DFT results

Compound	Symmetry	System	Theory	Largest lasting moment of a d shell in the paramagnet [μB]	Largest instantaneous moment of a d shell [μB]
AlCoTiV	-	(110) thin film, ~8 Å thick	PBEsol+DMFT	2.748	3.098
FePt2Ta	I4/mmm	(100) face, film thickness 5.7 Å	PBEsol+DMFT	2.690	2.834